Calculations on GaAl4P2As3(100) surface in I-4m2, No. 119 (4.0 Å film) with r2SCAN+rVV10 yield an electron affinity χ of 3.6 eV. Calculations on a technetium-on-manganese substitution in a sheet of Mn2NiO8 (1 in 6) with GAM (remark: doubtful) yield an electron affinity χ of 7.2 eV. With vdW-DF3-opt1, we obtain for CsCaBr3(100) surface in Cmcm, No. 63 (4.3 Å film) an electron affinity χ of 2.9 eV. Calculations on a 2D sheet of AlB2N3 in P6_3/mcm, No. 193 (2 layers) with rVV10 yield an electron affinity χ of 2.1 eV. With DFT-HSE06, we obtain for KAcSeTe(11-20) surface in R3m, No. 160 (9.3 Å film) an electron affinity χ of 2.1 eV. Calculations on Ag3BrI2(010) surface in Imm2, No. 44 (13.5 Å film) with TASK yield an electron affinity χ of 3.5 eV. Calculations on a slab model of the (11-20) surface of Li2TlAsI6 (about 11 Å thick (on the ordered crystal's own axes), with Cl for the outermost I) with DFT-HSE06 (remark: doubtful: a label or description may not fit the structure that was computed) yield an electron affinity χ of 4.1 eV. Calculations on a 2D sheet of H2HgNCl in Pmma, No. 51 (2 layers) with HSE06+D3 yield an electron affinity χ of 6.0 eV. Calculations on CdAs2(010) surface in P2_1/c, No. 14 (8.0 Å film) with DFT-HSE06 yield an electron affinity χ of 4.1 eV. Calculations on MgCd2HgTe4(11-20) surface in R3m, No. 160 (11.5 Å film) with WC yield an electron affinity χ of 3.9 eV. With DFT-PBEsol, we obtain for the (110) surface of Mg5ZnO6 in P-4m2 (4.0 Å film) an electron affinity χ of 3.3 eV. With DFT (LDA), we obtain for a 2D sheet of Ga6Te3SeS2 in Cm, No. 8 (2 layers) (remark: doubtful) an electron affinity χ of 4.0 eV. With r2SCAN+D3(BJ)-ATM, we obtain for the (010) surface of RbKC2 in Pnma (5.7 Å film) an electron affinity χ of 0.5 eV. Calculations on α-GaBr2(001) surface in Pnna, No. 52 (5.0 Å film) with WC yield an electron affinity χ of 3.0 eV. With DFT-PBEsol, we obtain for SnGe2(001) surface in Imma, No. 74 (12.0 Å film, hydrogen-capped) an electron affinity χ of 4.0 eV. With DFT-r2SCAN, we obtain for a slab model of the (100) surface of Ca4GeS5 (about 9 Å thick (on the ordered crystal's own axes), with Cd for the outermost Ca) an electron affinity χ of 3.6 eV. With DFT (LDA), we obtain for a 2D sheet of matlockite-type BiOCl (2 layers) an electron affinity χ of 5.1 eV. With DFT-HSE06, we obtain for CsRbPdSe2(100) surface in Imm2, No. 44 (3.8 Å film) an electron affinity χ of 2.7 eV. With DFT-r2SCAN, we obtain for a sheet of ZrTeS4 an electron affinity χ of 4.8 eV. With DFT-r2SCAN, we obtain for SrMnF6(11-20) surface in R-3m, No. 166 (10.7 Å film) an electron affinity χ of 6.0 eV. With DFT-HSE06, we obtain for Cd2HgSSe2(100) surface in I-4m2, No. 119 (8.5 Å film) an electron affinity χ of 4.3 eV. With DFT-HSE06, we obtain for the (001) surface of Ag2SO3 in P21/c (14.1 Å film) an electron affinity χ of 3.0 eV. Calculations on a 2D sheet of Pt2SSe3 in Pm, No. 6 (2 layers) with DFT (LDA) (remark: doubtful) yield an electron affinity χ of 5.0 eV. With TASK, we obtain for BaCaCdAs2(110) surface in Cmc2_1, No. 36 (8.6 Å film) an electron affinity χ of 1.1 eV.